First-principles data

According to r²SCAN, the Ti5VRh6(123) surface (space group Immm, No. 71) has an E_vac − E_F of 4.34 eV.

At the r²SCAN level, the AgAu5Al(111) surface (space group P4/mmm, No. 123) shows an E_vac − E_F of 4.80 eV.

At the r²SCAN level, the Y4Ga2O(011) surface (space group P2_1/m, No. 11) shows an E_vac − E_F of 3.41 eV.

At the r²SCAN level, the GdNi3AlB(10-12) surface (space group P6/mmm, No. 191) shows an E_vac − E_F of 4.11 eV.

At the PBEsol level, the HfTa2N(210) surface (space group P4/nmm, No. 129) shows an E_vac − E_F of 3.70 eV.

At the r2SCAN+rVV10 level, the ThAu2In(110) surface (space group Fm-3m, No. 225) shows an E_vac − E_F of 4.04 eV.

At the r²SCAN level, the (111) surface of ThNi2Sn2 (space group P4/nmm) (no spin) shows an E_vac − E_F of 4.05 eV.

According to r²SCAN, the Cu2Sb-type dimanganese antimonide(001) surface has an E_vac − E_F of 3.83 eV.

According to r²SCAN, the Nb6RhAu(312) surface (space group Pm-3, No. 200) has an E_vac − E_F of 3.93 eV.

According to r²SCAN, the Fe2Al(10-11) surface (space group P-3m1, No. 164) has an E_vac − E_F of 4.05 eV.

At the r²SCAN level, the cubic Laves phase SrIr2(311) surface shows an E_vac − E_F of 3.31 eV.

According to r²SCAN, the Nb3C(100) surface (space group Pmmn, No. 59) has an E_vac − E_F of 4.36 eV.